Calculated properties

At the r2SCAN level, Na₂Sr₂ZnHgBi₂ (P4̄m2, No. 115) (3 + 3 superlattice) shows a calculated energy gap of 0.50 eV. At the HSE06 level, CsZnP (P6₃/mmc, No. 194) shows a calculated energy gap of 1.09 eV. At the PBEsol level, Li₂TaNbO₄ (P6̄m2, No. 187) (1 + 1 superlattice) shows a calculated energy gap of 1.56 eV. At the PBEsol level, LuScNi₂Al₄ (C2/m, No. 12) (2 + 2 superlattice) shows a calculated energy gap of 0.00 eV. At the DD-r²SCANH level, ScGaInAlN₄ (Pm, No. 6) (1 + 1 superlattice) (remark: doubtful: the cells may differ in a second way, such as a distortion that only some of them made, so their differences needn't come from the stated change) shows a calculated energy gap of 3.17 eV. According to LDA, Ca₂LaGeN (P4/mmm, No. 123) has a calculated energy gap of 0.00 eV. At the BEEF-vdW level, TiNbNi₂Cu₂ (P3̄m1, No. 164) shows a calculated energy gap of 0.00 eV. When ZnGeP2 (chalcopyrite, I-42d) is measured, the band gap is 2.2 eV (298 K). At the HSE06 level, ZnGeP2 (R3m) shows a calculated energy gap of 0.00 eV. At the HSE06 level, KRbCu₂C₄ (P4/mmm, No. 123) (1 + 1 superlattice) shows a calculated energy gap of 3.16 eV. According to HSEsol, TlAlPAs (Pmm2, No. 25) has a calculated energy gap of 0.68 eV. According to HSEsol, tetragonal silicon disulfide has a calculated energy gap of 4.10 eV. According to mBEEF, TaMn₂B (Cmcm, No. 63) has a calculated energy gap of 0.00 eV. At the PBEsol level, MoW (P4/mmm, No. 123) (3 + 3 superlattice) shows a calculated energy gap of 0.00 eV. At the HSE06 level, MgZrO3 (R3c) shows a calculated energy gap of 6.52 eV. According to WC, SrY₂Se₂S₂ (P2/m, No. 10) (1 + 1 superlattice) has a calculated energy gap of 1.43 eV. According to HSE06, La₂AgAuO₄ (P2, No. 3) (2 + 2 superlattice) has a calculated energy gap of 2.79 eV.